Crystal; Case; Theory; Remark; Stable charge with the Fermi level at the VBM of In0.5Ga0.5As [e]; Stable charge with the Fermi level at the CBM of In0.5Ga0.5As [e]
Ga on As's site near the interface of Al2O3 on cation-terminated In0.5Ga0.5As(001); 8.0 Å into the In0.5Ga0.5As from interface 1, the upper cation-terminated (001) face of In0.5Ga0.5As against Al2O3, at a site bonded to 2 Ga + 2 In; HISS; "one site in one model; shallow levels aren't counted"; 0.00; -1